Simulation summary

## TaYB4 in P6/mmm
HSE06 results
density of states N(E) averaged over approximately E_F ± 0.2 eV: 0.125 states/eV per atom

## ZnV4C2S in P-6m2
r²SCAN results
density of states N(E) averaged over approximately E_F ± 0.2 eV: 0.674 states/eV per atom

## GaScAl in P6_3/mmc
r²SCAN results
density of states N(E) averaged over approximately E_F ± 0.2 eV: 0.672 states/eV per atom

## In2AuTi in P4/mmm, [001] axis strained uniaxially by -2.4%
HSE06 results
density of states N(E) averaged over approximately E_F ± 0.2 eV: 0.431 states/eV per atom
average electron speed at the Fermi level: 5.257 10⁵ m/s
ΔE vs. the undeformed cell: 3.657 meV atom⁻¹
applied uniaxial stress (σ > 0 for tension): -2.797 GPa

## RuMnTi2 in Fm-3m
rMS-RPBEl results
density of states N(E) averaged over approximately E_F ± 0.2 eV: 0.627 states/eV per atom
average electron speed at the Fermi level: 4.526 10⁵ m/s
spin polarization P close to the Fermi level: -51.08 %
maximum local spin moment: 0.769 μ_B

## Pt4Ir in I4/m, [110] axis strained uniaxially by +2%
LDA results
density of states N(E) averaged over approximately E_F ± 0.2 eV: 1.518 states/eV per atom
ΔE vs. the undeformed cell: 4.355 meV atom⁻¹
applied uniaxial stress (σ > 0 for tension): 4.535 GPa

## VMoHfN3 in Imm2
HSE06 results
remark: doubtful: a missing or small moment may come from starting with too little spin, or none
density of states N(E) averaged over approximately E_F ± 0.2 eV: 0.338 states/eV per atom

## InCuCa2 in P4/mmm, in the unit cell of Ca2AgIn
LDA results
density of states N(E) averaged over approximately E_F ± 0.2 eV: 0.727 states/eV per atom

## Sn2GaAlBa in I-4m2, in the unit cell of BaMgGaSn2
r²SCAN results
density of states N(E) averaged over approximately E_F ± 0.2 eV: 0.352 states/eV per atom
orientationally averaged unscreened plasma frequency: 4.609 eV
Drude ħω_p (ab-plane component): 4.779 eV
c-axis Drude plasma frequency: 4.248 eV
product of resistivity and electron mean free path, averaged over directions: 20.21 10⁻¹⁶ Ω m²
ρ_0λ within the basal plane: 19.62 10⁻¹⁶ Ω m²

## Ni2AgGe in P4/mmm
PBEsol results
density of states N(E) averaged over approximately E_F ± 0.2 eV: 0.710 states/eV per atom
average electron speed at the Fermi level: 3.169 10⁵ m/s
modulus of rigidity (Hill average): 38.17 GPa
modulus of elasticity (Hill average): 106.6 GPa
C11: 257.8 GPa
C12: 87.65 GPa

## TiTaSi2 in Immm
PBEsol results
density of states N(E) averaged over approximately E_F ± 0.2 eV: 0.466 states/eV per atom
average electron speed at the Fermi level: 5.682 10⁵ m/s
modulus of rigidity (Hill average): 79.95 GPa
modulus of elasticity (Hill average): 206.7 GPa
orientationally averaged unscreened plasma frequency: 5.630 eV
product of resistivity and electron mean free path, averaged over directions: 10.56 10⁻¹⁶ Ω m²

## Ni4SnZr in F-43m, at p = 2.5 GPa
LDA (VWN) results
density of states N(E) averaged over approximately E_F ± 0.2 eV: 0.970 states/eV per atom

## MgLaAu2Zn2 in P-3m1
rev-vdW-DF2 results
density of states N(E) averaged over approximately E_F ± 0.2 eV: 0.594 states/eV per atom

## Pb3Te4 in R-3m
rVV10 results
density of states N(E) averaged over approximately E_F ± 0.2 eV: 0.746 states/eV per atom

## Hf2GaC in P63/mmc
PBEsol results
density of states N(E) averaged over approximately E_F ± 0.2 eV: 0.296 states/eV per atom
modulus of rigidity (Hill average): 108.4 GPa
modulus of elasticity (Hill average): 261.9 GPa
C11: 311.0 GPa
C12: 77.03 GPa
C13: 77.03 GPa

## Al4RhSrSi2 in P4/mmm
LDA results
density of states N(E) averaged over approximately E_F ± 0.2 eV: 0.218 states/eV per atom

## CoRuTa in P6_3/mmc, at p = 6 GPa
HSE06 results
density of states N(E) averaged over approximately E_F ± 0.2 eV: 0.367 states/eV per atom

## NiRh2ScB in P4/mmm, under biaxial strain of +3% in the (110) plane
rev-vdW-DF2 results
density of states N(E) averaged over approximately E_F ± 0.2 eV: 0.069 states/eV per atom
ΔE vs. the undeformed cell: 22.76 meV atom⁻¹
half-trace of the in-plane stress tensor (compression negative): 9.150 GPa

## In in Cmcm
LDA results
density of states N(E) averaged over approximately E_F ± 0.2 eV: 0.453 states/eV per atom

## MoW2Nb2Ta in Cmmm
HSE06 results
density of states N(E) averaged over approximately E_F ± 0.2 eV: 0.606 states/eV per atom

## Pt5PdCo2 in I4/mmm
PBEsol results
density of states N(E) averaged over approximately E_F ± 0.2 eV: 1.362 states/eV per atom
spin polarization P close to the Fermi level: -46.48 %
maximum local spin moment: 1.938 μ_B

## V2MoS6 in R-3, [11-20] axis strained uniaxially by +1.6%
rVV10 results
density of states N(E) averaged over approximately E_F ± 0.2 eV: 0.672 states/eV per atom
ΔE vs. the undeformed cell: 2.126 meV atom⁻¹
applied uniaxial stress (σ > 0 for tension): 2.248 GPa

## ZnLiHf in P-6m2, in the unit cell of HfCuZn
HSE03 results
density of states N(E) averaged over approximately E_F ± 0.2 eV: 0.723 states/eV per atom
average electron speed at the Fermi level: 3.426 10⁵ m/s

## Rh2SrB2N in I4/mmm
r²SCAN results
density of states N(E) averaged over approximately E_F ± 0.2 eV: 0.230 states/eV per atom
orientationally averaged unscreened plasma frequency: 4.701 eV
Drude ħω_p (ab-plane component): 5.533 eV
c-axis Drude plasma frequency: 2.251 eV
product of resistivity and electron mean free path, averaged over directions: 16.27 10⁻¹⁶ Ω m²
ρ_0λ within the basal plane: 11.69 10⁻¹⁶ Ω m²

## AlLu3 in Pm-3m
r²SCAN results
density of states N(E) averaged over approximately E_F ± 0.2 eV: 0.824 states/eV per atom
average electron speed at the Fermi level: 4.175 10⁵ m/s
modulus of rigidity (Hill average): 43.10 GPa
modulus of elasticity (Hill average): 103.7 GPa
C11: 105.0 GPa
C12: 34.94 GPa

## rock-salt InP, under biaxial strain of -1% in the (110) plane
r²SCAN results
density of states N(E) averaged over approximately E_F ± 0.2 eV: 0.495 states/eV per atom
average electron speed at the Fermi level: 7.044 10⁵ m/s
ΔE vs. the undeformed cell: 2.089 meV atom⁻¹
half-trace of the in-plane stress tensor (compression negative): -1.624 GPa

## IrRuCaSi2 in I-4m2
LDA results
density of states N(E) averaged over approximately E_F ± 0.2 eV: 0.487 states/eV per atom

## CoZr2Si2 in C2/m, [010] axis strained uniaxially by -0.8%
HISS results
density of states N(E) averaged over approximately E_F ± 0.2 eV: 0.415 states/eV per atom
ΔE vs. the undeformed cell: 0.777 meV atom⁻¹
applied uniaxial stress (σ > 0 for tension): -1.883 GPa

## alpha′-InAg3
MS2 results
density of states N(E) averaged over approximately E_F ± 0.2 eV: 0.286 states/eV per atom
average electron speed at the Fermi level: 12.52 10⁵ m/s

## HfZr2Pd in P4/mmm
BLYP results
density of states N(E) averaged over approximately E_F ± 0.2 eV: 0.962 states/eV per atom

## HfPtCu2 in P4/mmm
OFR2 results
density of states N(E) averaged over approximately E_F ± 0.2 eV: 0.908 states/eV per atom

## ScIrRhGa in F-43m, on the lattice of ScIrCoGa
LDA (VWN) results
density of states N(E) averaged over approximately E_F ± 0.2 eV: 0.131 states/eV per atom